First-principles data

compound & space group & case & functional & remark & result \\
\hline
hexagonal CrSi$_{2}$ & - & +4.5% [11$\bar{2}$0] uniaxial strain & DFT (PBEsol) & - & energy relative to the unstrained cell 26.03 meV/atom; uniaxial stress, positive in tension 15.22 GPa \\
HfSiO4 & I41/amd & +1.5% biaxial strain in the (001) plane & DFT (PBEsol) & - & energy relative to the unstrained cell 5.803 meV/atom; mean in-plane stress, positive in tension 5.575 GPa \\
BeTe & F-43m & +4.5% shear strain between [110] and [001] & GFN1-xTB (tight binding) & - & energy relative to the unstrained cell 10.10 meV/atom; shear stress 3.364 GPa \\
Cs2KNaOI2 & Immm & +2.4% biaxial strain in the (001) plane, other dimensions held & DFT (PBEsol) & - & energy relative to the unstrained cell 5.264 meV/atom; mean in-plane stress, positive in tension 0.894 GPa \\
SrInClBr2 & P21/m & +2.4% biaxial strain in the (001) plane, other dimensions held & DFT (PBEsol) & - & energy relative to the unstrained cell 3.904 meV/atom; mean in-plane stress, positive in tension 0.763 GPa \\
TiSi2C3 & P63mc & +3% uniaxial strain along [0001] & DFT (PBEsol) & - & energy relative to the unstrained cell 11.76 meV/atom; uniaxial stress, positive in tension 11.25 GPa \\
Zn3TeS2 & I212121 & +3% biaxial strain in the (001) plane, other dimensions held & DFT (PBEsol) & doubtful: two programs disagree under PBEsol & energy relative to the unstrained cell 16.37 meV/atom \\
AlBNP & Pmc2$_{1}$, orthorhombic & (001) plane strained biaxially by +2% & DFT (PBEsol) & - & energy relative to the unstrained cell 9.237 meV/atom; mean in-plane stress, positive in tension 6.190 GPa \\
SrSnF6 & P312 & +3.6% shear strain between [11-20] and [1-100] & r2SCAN+D3(BJ)-ATM & - & energy relative to the unstrained cell 0.381 meV/atom; shear stress 0.204 GPa \\
ordered Mg$_{0.8}$Zn$_{0.2}$S$_{0.6}$Se$_{0.4}$ & R3m, rhombohedral & (0001) plane strained biaxially by -0.5% & PET-OMat-S (machine-learned potential) & - & energy relative to the unstrained cell 0.383 meV/atom; mean in-plane stress, positive in tension -0.509 GPa \\
ordered Mg$_{0.25}$Hg$_{0.75}$S$_{0.25}$Se$_{0.5}$Te$_{0.25}$ & Cm, monoclinic & (100) plane strained biaxially by -2.4% & DFT (PBEsol) & - & energy relative to the unstrained cell 7.961 meV/atom; mean in-plane stress, positive in tension -1.854 GPa \\
ZrWCoSi2 & I-4m2 & -1.5% biaxial strain in the (110) plane & SevenNet-l3i5 (machine-learned potential) & - & energy relative to the unstrained cell 6.361 meV/atom; mean in-plane stress, positive in tension -4.382 GPa \\
ferroelectric LiNbO3 & R3c & +1% biaxial strain in the (0001) plane & DFT (PBEsol) & - & energy relative to the unstrained cell 1.399 meV/atom; mean in-plane stress, positive in tension 2.100 GPa \\
Sr$_{2}$SnO$_{2}$SeS & Cm, monoclinic & (100) plane strained biaxially by +1% & PET-OMAD-S (machine-learned potential) & - & energy relative to the unstrained cell 1.460 meV/atom; mean in-plane stress, positive in tension 1.105 GPa \\
Be$_{3}$ZnS$_{2}$Se$_{2}$ & R3m, rhombohedral & (0001) plane strained biaxially by -4.5% & r2SCAN meta-GGA & - & energy relative to the unstrained cell 43.07 meV/atom; mean in-plane stress, positive in tension -9.666 GPa \\
RbPBr6 & C2/m & +3% biaxial strain in the (001) plane & MS1 & - & energy relative to the unstrained cell 1.176 meV/atom; mean in-plane stress, positive in tension 0.207 GPa \\
BeZn$_{4}$Se$_{3}$Te$_{2}$ & Imm2, orthorhombic & -1.5% [010] uniaxial strain & r2SCAN meta-GGA & - & energy relative to the unstrained cell 1.437 meV/atom; uniaxial stress, positive in tension -1.300 GPa \\
L12 Pd$_{3}$Ag & - & (001) plane strained biaxially by -0.75% & MACE-MPA-0 (machine-learned potential) & - & energy relative to the unstrained cell 0.658 meV/atom; mean in-plane stress, positive in tension -0.899 GPa \\
LiInSSe & I2$_{1}$2$_{1}$2$_{1}$, orthorhombic & -1.5% [100] uniaxial strain & DFT (PBEsol) & - & energy relative to the unstrained cell 0.350 meV/atom; uniaxial stress, positive in tension -0.306 GPa \\
NbAgCo$_{3}$Ni & R3m, rhombohedral & (0001) plane strained biaxially by +0.75% & CHGNet 0.3.0 (machine-learned potential) & - & energy relative to the unstrained cell 1.214 meV/atom; mean in-plane stress, positive in tension 1.914 GPa \\
27R-SiC & - & -2% [0001] uniaxial strain & Tersoff (force field) & - & energy relative to the unstrained cell 7.010 meV/atom; uniaxial stress, positive in tension -10.90 GPa \\
InB$_{3}$N$_{4}$ & P$\bar{4}$3m, cubic & (111) plane strained biaxially by +1% & SCAN & - & energy relative to the unstrained cell 2.084 meV/atom; mean in-plane stress, positive in tension 4.756 GPa \\
Ca2ThS4 & Cmmm & -4.5% uniaxial strain along [001], other dimensions held & MS-PBEl & - & energy relative to the unstrained cell 19.28 meV/atom; uniaxial stress, positive in tension -4.833 GPa \\
MgHfPd$_{2}$ & Fm$\bar{3}$m, cubic & (111) plane strained biaxially by +2% & PET-OMat-S (machine-learned potential) & - & energy relative to the unstrained cell 8.201 meV/atom; mean in-plane stress, positive in tension 3.755 GPa \\